Simulation summary

* SrAsO3 [Cm]: DFT-r2SCAN volume 16.4 Å³/atom